Q: What does r²SCAN give for an As_Te center (site 2 of 2) in Ba4SeTe3 (space group Pmmm, No. 47) (substituted fraction x = 1/12)?
A: The cell spin magnetic moment is 1 Bohr magnetons and the maximum spin magnetic moment on a single atom is 0.668 Bohr magnetons.

Q: What does HSE06 give for the Zn2Co5Fe (100) surface (space group I4/mmm, No. 139) (7.9 Å thick film)?
A: The vacuum work function is 4.62 eV.

Q: What does LDA give for a Cd_Hg center (next to 2 Se and 2 Te) in Zn4Hg2SeTe5 (space group Cm, No. 8) (substituted fraction x = 1/6)?
A: The ΔE_sub is -0.56 eV.

Task: estimate the HISS result for a neutral v_Zr center in Zr6BI12 (space group R-3, No. 148) (simulation box of 38 atoms).
Answer: DOS within ~0.4 eV of E_F 0.053 states/eV per atom